[PBEsol] rhombohedral C1 N3 S3 Sc8 [No. 166]: electronic density of states near the Fermi level (within about 0.4 eV) = 0.365 states/eV per atom